HSE gives BaZnF4 (Cmc21) a calculated band gap of 7.14 eV.
HSE gives double perovskite Ba2CaMoO6 a calculated band gap of 3.48 eV.